HISS predicts that V_O near the a-SiO$_2$/a-InGaZnO$_4$ interface (3.1 Å into the amorphous InGaZnO4 from interface 2, total charge 0, reaction: the O vacancy + H2 → 2 H on its cations) (remark: one path at one site in one model; an end point may not be fully relaxed; more than one step, with one saddle converged; not checked against measurements) has a relative energy of the transition state (zero: separated neutral site and H$_2$ gas molecule) of 1.29 eV.